Relaxed structures from a DFT study of S on C's site next to interstitial H in C (Fd-3m)

They can include metastable forms and reference structures, such as a clean host or a free molecule. Learned potentials proposed many of the starting structures, and made any amorphous part.

A periodic cell (C255HS, charge -1), relaxed in DD-r2SCAN (17.3% exact exchange):
257
Lattice="-7.0913 7.0913 7.0913 7.0913 -7.0913 7.0913 7.0913 7.0913 -7.0913" pbc="T T T"
C 7.089 5.32 -5.32
C 5.316 7.092 -5.317
C 5.317 5.316 -3.55
C 3.548 7.095 -3.545
C 7.089 7.091 -3.549
C 3.548 10.633 -3.545
C 9.748 2.66 -2.66
C 4.43 4.429 -2.665
C 7.977 4.429 -2.666
C 2.665 6.215 -2.66
C 6.204 6.2 -2.667
C 4.433 7.978 -2.662
C 3.541 1.774 -1.774
C 10.617 1.774 -1.755
C 5.318 3.533 -1.786
C 8.864 3.544 -1.776
C 1.783 3.564 -1.759
C 3.548 5.32 -1.777
C 7.092 5.307 -1.787
C 1.774 7.099 -1.772
C 5.319 7.086 -1.781
C 3.545 8.864 -1.776
C 2.656 0.891 -0.886
C 9.737 0.889 -0.87
C 4.43 2.655 -0.89
C 7.976 2.652 -0.89
C 2.666 4.439 -0.881
C 6.203 4.408 -0.911
C 0.889 6.223 -0.874
C 4.433 6.195 -0.901
C 7.98 6.193 -0.904
C 2.657 7.979 -0.892
C 6.205 7.968 -0.898
C 4.43 9.748 -0.891
C 2.656 11.525 -0.889
C 0.915 2.687 -0.84
C 3.542 0.002 -0.002
C 7.088 -0.003 0.003
C 10.631 -0.002 0.008
C 1.785 1.782 0.019
C 5.316 1.768 -0.003
C 8.856 1.769 0.008
C 3.548 3.542 0.001
C 7.092 3.531 -0.013
C 0.007 3.575 0.034
C 1.774 5.326 0.008
C 5.321 5.28 -0.039
C 8.865 5.311 -0.008
C 0 7.106 0.012
C 3.541 7.086 -0.014
C 7.097 7.067 -0.031
C 1.768 8.868 -0.006
C 5.315 8.853 -0.012
C 6.202 6.139 0.818
C 2.656 -0.883 0.885
C 6.202 -0.888 0.89
C 9.745 -0.889 0.891
C 13.293 -0.885 0.887
C 0.887 0.891 0.891
C 4.43 0.886 0.886
C 7.972 0.884 0.891
C 11.519 0.888 0.893
C -0.885 2.671 0.901
C 2.666 2.659 0.897
C 6.204 2.651 0.881
C 9.748 2.657 0.893
C 0.89 4.447 0.907
C 4.433 4.419 0.877
C 7.981 4.412 0.872
C -0.888 6.23 0.911
C 2.659 6.205 0.887
C 0.886 7.985 0.89
C 4.429 7.956 0.859
C 2.652 9.748 0.874
C -0.889 9.753 0.888
C 0.884 11.526 0.884
C 7.098 5.284 1.744
C 5.318 6.992 1.679
C 3.544 -1.768 1.771
C 7.085 -1.775 1.782
C 10.632 -1.776 1.776
C 1.77 0.003 1.773
C 5.316 0 1.774
C 8.86 -0.001 1.777
C -0.001 1.777 1.778
C 3.548 1.773 1.777
C 7.088 1.769 1.774
C 10.635 1.772 1.777
C 1.774 3.547 1.782
C 5.319 3.536 1.767
C 8.865 3.537 1.772
C -1.773 3.552 1.783
C 0 5.331 1.788
C 3.541 5.306 1.769
C -1.773 7.104 1.785
C 1.773 7.095 1.775
C -0.001 8.869 1.776
C 3.536 8.864 1.763
C 1.771 10.64 1.77
C 6.264 7.756 2.441
C 6.206 4.418 2.647
C 4.43 6.18 2.642
C 8.007 6.159 2.632
C 4.363 9.811 2.599
C 6.199 -2.656 2.68
C 9.743 -2.66 2.663
C 2.652 -2.646 2.662
C 0.882 -0.883 2.658
C 4.43 -0.882 2.662
C 7.976 -0.884 2.664
C 11.521 -0.887 2.659
C -0.888 0.887 2.66
C 2.658 0.888 2.66
C 6.203 0.887 2.661
C 9.749 0.887 2.661
C -2.658 2.659 2.663
C 0.885 2.66 2.664
C 4.433 2.656 2.66
C 7.976 2.655 2.659
C -0.888 4.437 2.667
C 2.656 4.426 2.662
C 9.758 4.422 2.66
C -2.661 6.209 2.664
C 0.885 6.209 2.667
C -0.889 7.984 2.666
C 2.657 7.978 2.659
C 0.886 9.752 2.658
C -0.889 11.522 2.657
C 3.536 -3.536 3.546
C 10.632 -3.545 3.546
C 1.768 -1.767 3.542
C 3.545 0.003 3.546
C 7.09 0.004 3.549
C -1.773 1.773 3.546
C 1.771 1.773 3.546
C 5.319 1.773 3.546
C 8.863 1.773 3.546
C -0.003 3.545 3.55
C 3.544 3.542 3.547
C 7.09 3.541 3.542
C 5.315 5.304 3.534
C 8.876 5.3 3.537
C 7.114 7.016 3.471
C 3.526 7.074 3.545
C -1.776 8.864 3.546
C 1.773 8.865 3.545
C -0.001 10.634 3.541
C 7.104 -3.495 3.6
C 5.315 -1.761 3.557
C 8.873 -1.756 3.555
C -1.775 5.321 3.55
C 1.765 5.311 3.55
C -0.001 7.094 3.551
C 9.746 -4.427 4.434
C 2.657 -0.88 4.431
C 6.205 -0.874 4.442
C 0.885 0.886 4.429
C 4.433 0.89 4.432
C 7.976 0.89 4.433
C -0.888 2.658 4.432
C 2.658 2.657 4.432
C 6.203 2.659 4.432
C 9.75 2.658 4.431
C -2.661 4.432 4.433
C 0.881 4.427 4.434
C 4.428 4.425 4.431
C 7.978 4.428 4.427
C -0.889 6.206 4.435
C 2.646 6.189 4.429
C 6.199 6.187 4.407
C -2.664 7.979 4.431
C 0.885 7.976 4.434
C -0.889 9.744 4.426
C 4.429 -2.632 4.454
C 8.004 -2.613 4.454
C 4.33 7.913 4.496
C 6.264 -4.214 4.654
C 3.541 -1.759 5.324
C 7.097 -1.741 5.343
C 1.774 -0.001 5.311
C 5.319 0.009 5.324
C -0.001 1.77 5.314
C 3.548 1.773 5.315
C 7.089 1.776 5.319
C -1.775 3.545 5.318
C 1.769 3.542 5.319
C 5.316 3.544 5.318
C 8.862 3.546 5.316
C -3.549 5.32 5.316
C -0.004 5.316 5.322
C 3.54 5.311 5.321
C 7.086 5.317 5.311
C -1.777 7.093 5.317
C 1.768 7.088 5.322
C 5.294 7.078 5.332
C -0.001 8.859 5.316
C 7.114 -5.243 5.394
C 5.318 -3.451 5.418
C 6.199 -6.18 6.223
C 4.43 -4.414 6.23
C 2.659 -2.659 6.205
C 4.433 -0.872 6.215
C 2.665 0.888 6.195
C 6.204 0.894 6.21
C 0.885 2.654 6.203
C 4.43 2.66 6.206
C 7.974 2.661 6.202
C -0.89 4.429 6.206
C 2.654 4.427 6.208
C 6.202 4.432 6.204
C -2.662 6.208 6.202
C 0.882 6.201 6.209
C 4.427 6.191 6.219
C 7.969 6.212 6.198
C -0.889 7.975 6.204
C 6.202 -2.591 6.271
C 7.086 -7.083 7.093
C 5.315 -5.306 7.106
C 3.541 -3.541 7.104
C 5.321 -1.733 7.13
C 3.548 0.005 7.09
C 1.782 1.764 7.074
C 5.317 1.777 7.094
C -3.547 3.548 7.086
C -0.006 3.536 7.094
C 3.54 3.543 7.094
C 7.089 3.548 7.09
C -5.324 5.323 7.087
C -1.777 5.324 7.087
C 1.766 5.314 7.096
C 5.314 5.312 7.098
C 0.913 0.864 7.932
C 4.433 -2.649 7.991
C 2.666 -0.891 7.971
C 4.43 0.892 7.981
C -0.892 2.639 7.975
C 2.652 2.655 7.979
C -2.658 4.444 7.966
C 0.878 4.425 7.985
C 4.428 4.428 7.982
C 1.783 -0.013 8.846
C 0.013 1.719 8.814
C 3.548 -1.773 8.868
C 3.541 1.773 8.864
C 1.759 3.538 8.872
C 5.315 3.544 8.866
C -1.777 3.551 8.859
C 2.655 0.885 9.745
C 0.855 2.639 9.771
C 4.427 2.659 9.751
C 3.541 0.001 10.636
S -1.514 1.791 10.619
C 1.769 1.774 10.636
H -0.865 1.018 11.392
C 2.656 -0.887 11.519
C 0.895 0.903 11.507
C 1.765 0.008 12.402

A periodic cell (C255HS, charge +1), relaxed in r2SCAN:
257
Lattice="-7.1195 7.1195 7.1195 7.1195 -7.1195 7.1195 7.1195 7.1195 -7.1195" pbc="T T T"
C 6.229 6.235 -6.227
C 7.118 5.348 -5.331
C 5.342 7.122 -5.34
C 4.456 6.228 -4.452
C 9.784 4.448 -4.449
C 6.23 4.453 -4.444
C 7.119 3.561 -3.557
C 5.344 5.338 -3.557
C 8.896 5.34 -3.559
C 3.576 7.116 -3.561
C 4.464 4.436 -2.668
C 8.009 4.45 -2.668
C 2.724 6.193 -2.669
C 6.233 6.229 -2.668
C 4.46 8.009 -2.669
C 2.682 9.803 -2.664
C 10.678 1.78 -1.78
C 1.784 3.551 -1.778
C 5.347 3.552 -1.779
C 8.898 3.559 -1.78
C 3.59 5.311 -1.774
C 7.121 5.339 -1.779
C 5.347 7.117 -1.777
C 3.576 8.901 -1.776
C 1.78 10.697 -1.776
C 1.945 7.019 -1.679
C 9.788 0.891 -0.892
C 0.889 2.667 -0.889
C 4.452 2.665 -0.891
C 8.009 2.67 -0.892
C 11.568 2.669 -0.89
C 2.68 4.433 -0.883
C 6.233 4.447 -0.89
C 9.787 4.45 -0.89
C 4.465 6.222 -0.882
C 2.724 8.009 -0.853
C 0.888 9.845 -0.853
C 0.931 6.184 -0.844
C -0.002 0.003 0.001
C 10.679 0.002 -0.003
C 1.778 1.778 0
C 5.337 1.777 -0.005
C 8.899 1.781 -0.005
C 0.001 3.555 0.003
C 3.565 3.551 0.003
C 7.121 3.561 -0.003
C 1.796 5.308 0.032
C 5.348 5.336 0.004
C 0.007 7.128 0.026
C 3.59 7.114 0.029
C 1.782 8.903 0.013
C -0.006 10.71 0.029
C 0.888 0.891 0.89
C 4.434 0.888 0.875
C 8.008 0.89 0.879
C 11.572 0.891 0.886
C -0.89 2.669 0.89
C 2.668 2.666 0.892
C 6.227 2.673 0.883
C 9.789 2.671 0.886
C 0.892 4.436 0.904
C 4.452 4.448 0.892
C 8.009 4.454 0.886
C -0.89 6.231 0.896
C 2.68 6.223 0.907
C 6.233 6.23 0.893
C 0.893 8.014 0.904
C 4.464 8.008 0.904
C -0.897 9.801 0.907
C 2.672 9.792 0.896
C 0.887 11.584 0.904
C 5.31 -0.005 1.749
C 10.679 -1.779 1.78
C 1.776 0.001 1.78
C 8.9 -0.004 1.762
C 0 1.78 1.781
C 3.554 1.778 1.777
C 7.115 1.781 1.762
C 10.687 1.78 1.771
C -1.779 3.561 1.779
C 1.779 3.552 1.788
C 5.34 3.56 1.78
C 8.898 3.569 1.771
C 0.001 5.337 1.785
C 3.565 5.337 1.789
C 7.121 5.343 1.779
C -1.783 7.122 1.785
C 1.784 7.118 1.789
C 5.347 7.119 1.788
C -0.002 8.905 1.789
C 3.561 8.897 1.785
C -1.784 10.686 1.789
C 1.777 10.682 1.785
C 8.008 -0.926 2.615
C 6.192 0.889 2.615
C 0.888 -0.886 2.674
C 4.432 -0.896 2.659
C -0.889 0.891 2.67
C 2.664 0.89 2.668
C 9.802 0.885 2.657
C -2.667 2.671 2.669
C 0.889 2.666 2.674
C 4.443 2.673 2.667
C 8.003 2.683 2.657
C -0.89 4.45 2.671
C 2.668 4.448 2.674
C 6.227 4.457 2.667
C -2.671 6.23 2.671
C 0.889 6.229 2.673
C 4.452 6.231 2.675
C -0.892 8.01 2.673
C 2.671 8.009 2.675
C -2.672 9.789 2.674
C 0.889 9.791 2.675
C 4.447 9.786 2.671
C 7.018 -0.1 3.394
C 5.307 -1.812 3.543
C 8.948 1.83 3.51
C 8.902 -1.792 3.556
C 0 0.001 3.562
C 3.55 -0.001 3.555
C -1.776 1.781 3.559
C 1.777 1.779 3.561
C 5.326 1.784 3.556
C -3.552 3.569 3.56
C 0 3.559 3.56
C 3.554 3.563 3.562
C 7.115 3.578 3.559
C -1.779 5.342 3.56
C 1.778 5.34 3.562
C 5.337 5.345 3.563
C -3.561 7.12 3.56
C -0.001 7.119 3.561
C 3.559 7.121 3.563
C -1.781 8.899 3.562
C 1.778 8.898 3.562
C 5.339 8.898 3.561
C -3.558 10.675 3.562
C 3.551 10.672 3.56
C 4.435 -2.684 4.446
C 8.013 -2.683 4.446
C 2.665 -0.891 4.449
C 6.183 -0.935 4.408
C 4.435 0.894 4.446
C -0.889 2.67 4.449
C 0.888 4.45 4.449
C -2.667 4.454 4.449
C -0.891 6.23 4.449
C -2.671 8.009 4.449
C 2.665 9.786 4.45
S 7.91 0.792 4.549
C 0.889 0.889 4.451
C 2.664 2.672 4.45
C 6.192 2.725 4.451
C 4.434 4.465 4.452
C 8.008 4.461 4.45
C 2.665 6.233 4.451
C 6.228 6.234 4.451
C 0.888 8.009 4.45
C 4.449 8.01 4.451
C -4.449 9.785 4.45
C -0.887 9.786 4.451
C 7.118 -5.341 5.34
C 5.336 -3.564 5.338
C 3.554 -1.782 5.338
C 7.127 -1.806 5.331
C 1.778 0 5.34
C 5.312 0.009 5.331
H 7.174 0.056 5.284
C 0 1.778 5.339
C 3.55 1.785 5.341
C -1.777 3.561 5.338
C 1.776 3.561 5.339
C 5.31 3.591 5.345
C -3.56 5.343 5.338
C -0.002 5.339 5.337
C 3.551 5.348 5.34
C 7.116 5.348 5.343
C -1.781 7.119 5.337
C 1.777 7.121 5.338
C 5.338 7.122 5.341
C -3.56 8.897 5.339
C 0 8.898 5.338
C 7.018 1.946 5.44
C 6.229 -6.228 6.23
C 6.229 -2.675 6.229
C 0.89 -0.89 6.23
C 4.443 -0.889 6.229
C -0.887 0.889 6.231
C 2.665 0.891 6.231
C -2.663 2.673 6.231
C 0.888 2.667 6.226
C 4.432 2.681 6.236
C -0.891 4.447 6.225
C -4.448 4.457 6.231
C 2.664 4.453 6.228
C 6.221 4.467 6.237
C -6.232 6.234 6.231
C -2.673 6.23 6.225
C 0.888 6.229 6.226
C 4.446 6.235 6.23
C -4.454 8.009 6.226
C -0.892 8.008 6.226
C 6.183 0.932 6.275
C 5.34 -5.339 7.118
C 3.56 -3.558 7.118
C 1.779 -1.778 7.118
C 5.342 -1.777 7.117
C 0.002 -0.001 7.12
C 3.554 0.002 7.122
C -1.775 1.777 7.121
C 1.777 1.779 7.12
C -3.56 3.56 7.119
C -0.001 3.552 7.111
C 3.55 3.566 7.123
C -5.343 5.345 7.121
C -1.785 5.336 7.111
C 1.776 5.338 7.114
C 5.334 5.349 7.124
C -3.569 7.119 7.111
C -0.004 7.117 7.112
C 5.307 1.797 7.152
C 4.45 -2.668 8.008
C 2.668 -0.889 8.01
C 0.889 0.889 8.01
C 4.435 0.894 8.024
C -0.89 2.665 8.006
C 2.665 2.669 8.011
C -2.673 4.448 8.006
C 0.887 4.436 7.995
C 4.446 4.453 8.012
C -4.456 6.231 8.006
C -0.898 6.222 7.993
C 2.671 6.228 8.002
C 3.56 -1.778 8.898
C 1.779 0.001 8.9
C 0 1.777 8.899
C 3.551 1.78 8.907
C -1.784 3.551 8.893
C 1.777 3.555 8.897
C -3.57 5.337 8.893
C -0.006 5.311 8.869
C 2.67 -2.666 9.789
C 0.89 -0.888 9.79
C -0.887 0.889 9.793
C 2.665 0.89 9.793
C 0.889 2.665 9.788
C -0.897 4.433 9.778
C 2.672 4.445 9.787
C 1.78 -1.775 10.678
C 0 0.002 10.681
C 1.778 1.778 10.681
C -0.002 3.551 10.674
C 2.669 -0.888 11.569
C 0.888 0.89 11.57
C -0.892 2.667 11.569
C 1.777 0.002 12.458

A periodic cell (C255HS, net moment 1 μB), relaxed in r2SCAN:
257
Lattice="-7.1195 7.1195 7.1195 7.1195 -7.1195 7.1195 7.1195 7.1195 -7.1195" pbc="T T T"
C 6.226 6.229 -6.227
C 7.118 5.34 -5.34
C 5.337 7.119 -5.337
C 4.448 6.229 -4.449
C 6.228 8.009 -4.449
C 5.338 5.338 -3.562
C 3.562 7.123 -3.559
C 7.118 7.119 -3.562
C 2.67 2.675 -2.668
C 9.782 2.67 -2.668
C 4.449 4.448 -2.673
C 8.008 4.448 -2.675
C 2.676 6.238 -2.67
C 6.229 6.226 -2.675
C 4.45 8.01 -2.672
C 3.558 1.781 -1.78
C 10.645 1.779 -1.753
C 1.791 3.575 -1.769
C 5.339 3.551 -1.789
C 8.897 3.56 -1.781
C 3.562 5.342 -1.783
C 7.119 5.332 -1.79
C 1.781 7.126 -1.779
C 5.34 7.116 -1.787
C 3.559 8.9 -1.783
C 2.669 0.893 -0.888
C 9.769 0.889 -0.868
C 0.918 2.693 -0.85
C 4.449 2.667 -0.892
C 8.006 2.664 -0.891
C 6.228 4.432 -0.908
C 2.676 4.456 -0.886
C 0.893 6.244 -0.881
C 4.451 6.223 -0.901
C 8.012 6.221 -0.904
C 2.668 8.011 -0.895
C 6.23 8.003 -0.901
C 4.448 9.789 -0.895
C -0.004 0.005 0.004
C 3.558 0.002 -0.001
C 7.115 -0.001 0.002
C 10.671 -0.004 0.012
C 1.791 1.787 0.017
C 5.338 1.777 -0.002
C 8.888 1.777 0.011
C 7.119 3.549 -0.009
C 0.005 3.582 0.027
C 3.562 3.557 0.001
C 1.781 5.346 0.005
C 5.342 5.311 -0.03
C 8.9 5.335 -0.006
C 0 7.13 0.008
C 3.556 7.116 -0.011
C 7.125 7.102 -0.025
C 1.776 8.902 -0.004
C 5.337 8.893 -0.013
C 6.229 6.178 0.836
C 2.667 -0.887 0.888
C 6.226 -0.888 0.891
C 9.783 -0.893 0.897
C 0.89 0.893 0.895
C 4.448 0.89 0.89
C 8.002 0.889 0.896
C 11.564 0.89 0.898
C -0.89 2.679 0.903
C 2.676 2.67 0.899
C 6.228 2.664 0.887
C 9.786 2.668 0.896
C 4.45 4.439 0.883
C 8.012 4.435 0.879
C 0.892 4.46 0.905
C -0.891 6.248 0.908
C 2.669 6.23 0.89
C 0.888 8.015 0.892
C 4.448 7.995 0.865
C -0.892 9.791 0.891
C 2.663 9.788 0.88
C 0.888 11.571 0.888
C 5.339 7.045 1.698
C 3.559 -1.775 1.778
C 7.116 -1.776 1.783
C 10.675 -1.783 1.783
C 1.778 0.002 1.781
C 5.338 0.002 1.78
C 8.895 0 1.784
C -0.001 1.782 1.785
C 3.562 1.78 1.784
C 7.116 1.777 1.782
C 10.677 1.779 1.784
C -1.78 3.564 1.788
C 1.78 3.56 1.787
C 5.339 3.552 1.775
C 8.9 3.553 1.78
C -0.001 5.349 1.791
C 3.555 5.33 1.776
C 7.125 5.313 1.758
C -1.78 7.129 1.789
C 1.777 7.121 1.78
C -0.001 8.902 1.782
C 3.552 8.896 1.768
C -1.783 10.677 1.783
C 1.778 10.681 1.778
C 6.297 7.84 2.471
C 8.038 6.19 2.647
C 2.663 -2.659 2.671
C 6.227 -2.657 2.68
C 9.785 -2.67 2.674
C 0.887 -0.888 2.669
C 4.448 -0.884 2.671
C 8.009 -0.885 2.674
C 2.669 0.891 2.671
C 6.227 0.891 2.671
C 9.787 0.891 2.672
C -2.669 2.669 2.673
C 0.888 2.67 2.673
C 4.45 2.667 2.671
C 8.008 2.667 2.67
C 2.666 4.444 2.672
C 6.23 4.437 2.661
C 9.796 4.441 2.67
C -0.892 4.453 2.676
C -2.671 6.232 2.673
C 0.887 6.231 2.675
C 4.447 6.209 2.657
C -0.892 8.014 2.674
C 2.663 8.008 2.67
C -2.672 9.788 2.671
C 0.888 9.791 2.669
C -0.892 11.568 2.669
C 7.151 7.058 3.5
C 10.677 -3.559 3.56
C 3.552 -3.548 3.563
C 7.138 -3.504 3.592
C 1.776 -1.775 3.558
C 5.337 -1.767 3.566
C 8.909 -1.764 3.566
C 3.559 0.003 3.56
C 7.118 0.005 3.562
C -1.78 1.779 3.56
C 1.778 1.779 3.56
C 5.339 1.78 3.561
C 8.898 1.78 3.561
C -3.557 3.556 3.56
C -0.004 3.558 3.562
C 3.557 3.555 3.561
C 7.119 3.555 3.558
C -1.782 5.342 3.563
C 1.769 5.329 3.563
C 5.335 5.325 3.551
C 8.911 5.323 3.553
C -0.002 7.121 3.563
C 3.526 7.093 3.561
C -1.782 8.899 3.56
C 1.776 8.899 3.56
C -0.001 10.678 3.557
C 2.668 -0.885 4.448
C 0.889 0.889 4.447
C 4.45 0.893 4.449
C -0.892 2.669 4.449
C 2.668 2.668 4.449
C 6.228 2.669 4.45
C 9.789 2.669 4.449
C -2.671 4.45 4.45
C 4.445 4.442 4.45
C 8.01 4.445 4.446
C 6.222 6.207 4.433
C -2.672 8.01 4.449
C -0.892 9.785 4.445
C 4.448 -2.645 4.464
C 8.034 -2.632 4.463
C 6.23 -0.879 4.457
C 8.008 0.893 4.451
C 0.883 4.444 4.451
C -0.893 6.23 4.452
C 2.649 6.208 4.451
C 4.321 7.926 4.533
C 0.886 8.007 4.452
C 6.297 -4.251 4.619
C 3.556 -1.768 5.344
C 1.781 0 5.333
C 5.34 0.007 5.343
C -0.001 1.778 5.335
C 3.562 1.78 5.336
C 7.118 1.782 5.34
C -1.782 3.559 5.338
C 1.776 3.556 5.339
C 5.337 3.557 5.34
C 8.898 3.559 5.338
C -3.562 5.341 5.338
C -0.004 5.338 5.341
C 3.551 5.328 5.344
C 7.115 5.336 5.335
C -1.783 7.121 5.339
C 1.77 7.114 5.345
C -0.002 8.896 5.338
C 7.151 -5.28 5.401
C 5.339 -3.478 5.415
C 7.125 -1.754 5.357
C 5.307 7.092 5.368
C 2.669 -2.669 6.23
C 4.451 -0.879 6.237
C 2.676 0.891 6.221
C 6.229 0.896 6.233
C 0.889 2.666 6.225
C 4.448 2.669 6.231
C 8.007 2.671 6.228
C -0.893 4.449 6.228
C 2.663 4.443 6.233
C 6.226 4.447 6.23
C -4.453 4.452 6.227
C -2.672 6.233 6.226
C 0.883 6.226 6.233
C 8.002 6.235 6.225
C -0.893 8.008 6.229
C 6.222 -6.212 6.252
C 4.447 -4.437 6.251
C 6.229 -2.616 6.281
C 4.44 6.207 6.252
C 5.335 -5.331 7.135
C 3.555 -3.556 7.13
C 5.342 -1.75 7.149
C 3.562 0.004 7.118
C 1.79 1.774 7.104
C 5.338 1.783 7.122
C -3.561 3.562 7.115
C -0.003 3.557 7.116
C 3.556 3.557 7.123
C 7.118 3.56 7.119
C -5.343 5.343 7.117
C -1.783 5.345 7.114
C 1.774 5.336 7.123
C 5.335 5.33 7.13
C 4.45 -2.662 8.02
C 2.676 -0.894 8.003
C 0.914 0.877 7.972
C 4.449 0.894 8.012
C -0.892 2.66 7.997
C 2.666 2.666 8.01
C 0.884 4.446 8.013
C 4.447 4.443 8.016
C -2.669 4.462 7.997
C 0.019 1.747 8.844
C 3.562 -1.78 8.902
C 1.791 -0.01 8.885
C 3.558 1.78 8.899
C -1.78 3.573 8.887
C 1.77 3.556 8.904
C -2.721 2.727 9.732
C 2.67 0.888 9.785
C 0.875 2.66 9.8
C 3.558 0 10.679
S -1.6 1.744 10.716
C 1.782 1.782 10.677
H -0.899 0.989 11.47
C 2.669 -0.891 11.566
C 0.904 0.902 11.557
C 1.777 0.004 12.455
